LDA run on Cs6Li9S2Br13 (P1, no. 1), far pair finished: net spin moment of the cell = 2 μB, largest spin moment on one atom = 0.373 μB
r2SCAN run on Pb2CdS3 (Cmcm) finished: hole mass (harmonic mean over directions) = 0.418 m_e
r2SCAN run on calcium iridium germanide Ca3Ir2Ge4 (C2/m, no. 12) finished: density of states within about 0.2 eV of the Fermi level = 0.406 states/eV per atom
HSE06 run on sodium copper zirconium fluoride NaCuZr2F11 (P-1, no. 2), neutral vacant F site (site 5 of 6), 30-atom cell (remark: doubtful) finished: calculated widest gap near the Fermi level = 2.648 eV
r2SCAN run on strontium palladium antimonide SrPdSb (P-6m2, no. 187), (11-20)-oriented surface, 4.5 Å film finished: density of states within about 0.2 eV of the Fermi level = 1.030 states/eV per atom
TM run on tetragonal perovskite strontium hafnate, Hf-site Au, 1 in 8 (remark: doubtful) finished: net spin moment of the cell = 0.112 μB, largest spin moment on one atom = 0.047 μB
PET-OMat-S (machine-learned potential) run on vanadium palladium silver sulfide V2PdAgS4 (P-3m1, no. 164), (11-20)-oriented surface, 7.8 Å film finished: surface energy = 0.88 J/m²
SevenNet-0 (machine-learned potential) run on Cu-In compound Cu3In2 (P-3m1, no. 164), (0001)-oriented surface, 5.4 Å film finished: surface energy = 0.46 J/m²
r2SCAN run on Ag-Al compound Ag7Al (P-1, no. 2), neutral N in an interstitial position, 24-atom cell finished: largest shift of a host atom = 0.315 Å
PBEsol run on chalcopyrite ZnGeSb2 finished: shear modulus (Hill average) = 27.69 GPa, Young's modulus (Hill average) = 70.59 GPa, elastic constant C11 = 77.87 GPa, elastic constant C12 = 39.51 GPa, elastic constant C13 = 39.35 GPa, elastic constant C33 = 77.48 GPa
MS-PBEl run on Al3Ga2N3As2 (C2, no. 5) finished: formation energy = -0.50 eV per atom
PBEsol+U run on hexagonal strontium nickelate finished: electron effective mass = 1.30 electron masses
HSE06 run on Fe-Pt-Ni compound Fe2PtNi (R-3m, no. 166), (10-10)-oriented surface, 6.8 Å film finished: work function = 4.56 eV
r2SCAN run on Ca2Pd7GaP3 (I-4m2), neutral Pd-on-P antisite (4-fold site), 26-atom cell, from the pure elements finished: formation energy = 2.99 eV
HSE06 run on ScAu2Si (Cmcm), (110) surface, 11.1 Å film finished: density of states within about 0.2 eV of the Fermi level = 0.345 states/eV per atom
BEEF-vdW run on lanthanum iron silicide LaFeSi2 (Cmcm, no. 63), (100)-oriented surface, 10.3 Å film (remark: doubtful: it includes the strain energy of another functional's geometry) finished: surface energy = 1.68 J/m²